Simulation summary

Task: estimate the r2SCAN+U result for Tl2MoF5 (space group C2/c).
Answer: ⟨q_Bader⟩(Tl) 0.88 e, ⟨q_Bader⟩(Mo) 2.17 e and ⟨q_Bader⟩(F) -0.79 e

Q: What does DFT (r2SCAN) give for LaCuAs2 (space group I4/mmm)?
A: The nearest-neighbour bond length d(Cu–As) is 2.49 angstrom, the nearest-neighbour As–As distance is 2.84 angstrom and the nearest-neighbour bond length d(La–As) is 3.10 angstrom.

Q: What does r2SCAN+rVV10 give for YSn2Bi (space group P4/mmm)?
A: The formation energy per atom is -0.41 eV atom⁻¹.

Q: What does r2SCAN+rVV10 give for AgSnTe2 (space group R-3m)?
A: The modulus of rigidity is 27.6 GPa, the E-modulus is 71.7 GPa, the ν is 0.30, the ρ is 7.35 g/cc, the bulk modulus is 59.6 GPa and the AU is 0.60.